Simulation summary

At the CCSD(T)//ωB97X-D3(BJ) level, the gas-phase dissociative electron attachment e⁻ + GeCl2(NMe2) → GeCl2 + NMe2⁻ (remark: not checked against measurements) shows a reaction threshold energy from thermochemistry at 0 K of 0.78 eV.